DFT results

compound; symmetry; case; functional; remark; result
rhombohedral CClN; R3m, rhombohedral; -; rVV10; -; formation energy per atom 0.22 eV/atom
In3Al2As5; R-3m; -; MS1; -; formation energy per atom -0.12 eV/atom
monoclinic I₆Na₂RbTl₃; C2/m, monoclinic; -; vdW-DF-C09; doubtful: it includes the strain energy of another functional's geometry; formation energy per atom -1.36 eV/atom
orthorhombic CH₂ClI; Pna2₁, orthorhombic; -0.5% equibiaxial strain in (001); rVV10; -; calculated electronic band gap 3.08 eV
ZrNiSi3; Cmmm; at 6 GPa; HISS+SOC; -; density of states within about 0.2 eV of the Fermi energy 0.156 states/eV per atom
hexagonal AlC₂Nb₄Zn; P6̄m2, hexagonal; -; PET-OMat-S (machine-learned potential); without LO-TO splitting; highest phonon wavenumber at q = 0 (without LO–TO splitting) 634 cm^-1
hexagonal Cu₃V; P6₃/mmc, hexagonal; -; mBEEF; doubtful: it includes the strain energy of another functional's geometry; formation energy per atom 0.06 eV/atom
BaCaSeTe; R3m; -; r²SCAN; -; atomic volume 34.5 Å³/atom